First-principles data

Task: estimate the GGA-PBEsol result for AlVSe₄ (I4̄) (biaxially strained by -1.2% in the (001) plane).
Answer: volume 25 Å³ per atom